DFT results

1. InBSb₂ (space group P4̄m2): DFT-PBEsol volume 25.3 Å³ per atom
2. LaHF2 (space group R3m): rVV10 elastic constant C13 22.92 GPa, elastic constant C33 66.61 GPa, elastic constant C44 20.50 GPa, Poisson's ratio (Hill average) 0.270
3. ScAgGa (space group P6̄m2): DFT-HSE06 elastic Debye temperature 347.7 K
4. FeAsF₆ (space group R3̄): DFT-HSE06 (remark: not the ground state) net moment 0.62 μB per atom
5. Nb₂MoRu₄Ir (space group P4/mmm): MACE-MPA-0 (machine-learned potential) volume 15.4 Å³ per atom
6. InGa3SbAs3 (space group Pm): PET-OMat-S (machine-learned potential) elastic Debye temperature 259.0 K
7. CsC₂O₂ (space group C2/m), uniaxially strained by +1.2% along [010]: N12-SX theoretical smallest direct gap 4.356 eV
8. Cs₃RbAuBr₃ (space group Amm2): r2SCAN+D4 mean electronic relative permittivity 2.711, long-wavelength refractive index (mean over directions) 1.646
9. Mg₃Ir₂RhGa₃ (space group P6̄2m): DFT-HSE06 density of states within about 0.2 eV of the Fermi level 0.291 states/eV per atom
10. TlKF₂ (space group R3̄m): PET-MAD-S 1.6 (machine-learned potential) energy of formation -2.41 eV per atom
11. tantalum diarsenide (space group P1̄): DFT-HSE06 volume 17.8 Å³ per atom
12. SrCaMgBiSb (space group Cmc2₁): DFT-r2SCAN volume 32.3 Å³ per atom
13. CaAgSb (space group F-43m): DFT-PBEsol longitudinal speed of sound in a polycrystal 4.013 km/s, transverse speed of sound in a polycrystal 2.198 km/s, elastic Debye temperature 248.6 K
14. GeSc₂STe₃ (space group R3m), biaxially strained by +1% in the (0001) plane, cell otherwise fixed: r2SCAN+rVV10 density of states within about 0.2 eV of the Fermi level 0.251 states/eV per atom, energy relative to the unstrained cell 1.841 meV/atom, mean in-plane stress, positive in tension 1.112 GPa
15. rutile vanadium dioxide, (110) biaxial strain, ε = +1.5%: DFT (LDA) net moment 0.32 μB per atom
16. MgZn₂Al₂O₆ (space group R3m): r2SCAN+D3(BJ) hole mass (harmonic mean over directions) 1.215 m_e